According to PBEsol, Li7AgO4 in P-43m (remark: doubtful: the cell and its end members may not have kept one structure) has an energy of mixing from Li2O and Ag2O in the Fm-3m structure of 70.47 meV/atom.